First-principles data

Calculations on an O interstitial neighboring a Si substitutional on Al in α-aluminium oxide (space group R-3c, #167) (charge 0, spin 1/2, about C1 symmetry) with HSE06 (remark: this charge is never the stable one) yield a spin population summed over all Al atoms of -0.02 electrons, a spin population summed over all O atoms of 1.01 electrons and a spin population summed over all Si atoms of 0.00 electrons.